At the HSE06 hybrid DFT level, K2NiF4-type Ca$_{2}$GeO$_{4}$ ((001) in-plane biaxial strain of -0.75%) shows a strain along the (001) plane normal of 0.535 %.

According to r2SCAN meta-GGA, Cu$_{4}$MoPt$_{5}$ [No. 123] ((001) in-plane biaxial strain of -1%) has a strain along the (001) plane normal of 1.478 %.

At the r2SCAN meta-GGA level, Ni$_{3}$RuY$_{4}$ [No. 139] ((001) in-plane biaxial strain of -1.5%) shows a strain along the (001) plane normal of 1.333 %.

At the r2SCAN meta-GGA level, PdV$_{5}$ [No. 123] ((001) in-plane biaxial strain of +1.6%) shows a strain along the (001) plane normal of -1.526 %.

According to r2SCAN meta-GGA, Nb$_{5}$W$_{4}$ [No. 139] ((001) in-plane biaxial strain of -0.5%) has a strain along the (001) plane normal of 0.478 %.

At the r2SCAN meta-GGA level, CoNi2Ga [P4/mmm] (-3% biaxial strain in the (001) plane) shows a strain along the (001) plane normal of 3.637 %.

According to r2SCAN meta-GGA, Ga$_{4}$HgInSe$_{8}$ [No. 111] ((001) in-plane biaxial strain of -0.5%) has a strain along the (001) plane normal of 0.655 %.

At the HSE06 hybrid DFT level, Be$_{2}$Cd$_{3}$SSe$_{4}$ [No. 119] ((001) in-plane biaxial strain of -3%) shows a strain along the (001) plane normal of 3.103 %.

According to HSE06 hybrid DFT, CdCu$_{2}$O$_{4}$ [No. 88] ((001) in-plane biaxial strain of +1.5%) has a strain along the (001) plane normal of -1.146 %.

At the r2SCAN meta-GGA level, Pd5PbAs [P4/mmm] (-0.8% biaxial strain in the (001) plane) shows a strain along the (001) plane normal of 0.982 %.

According to DFT (PBEsol), Ni$_{2}$PdPt$_{2}$Ru [No. 123] ((001) in-plane biaxial strain of +1%) has a strain along the (001) plane normal of -1.284 %.

According to r2SCAN meta-GGA, rutile MgF2 [P42/mnm] (-3% biaxial strain in the (001) plane) has a strain along the (001) plane normal of 2.097 %.